Simulation summary

Q: What does rev-vdW-DF2 give for h-BN (#194)?
A: The lattice constant a is 2.513 Å, the lattice parameter c is 6.569 Å, the D_calc is 2.295 g/cm^3, the avg. NN distance rNN is 1.451 Å, the minimum first-shell distance around B is 1.451 Å and the d_max from B to its first coordination shell is 1.451 Å.
In experiments on BN (P63/mmc), a = 2.51, c = 6.69 Å (hexagonal, graphite type, 298 K) and the density is 2.27 g/cm³ (h-BN).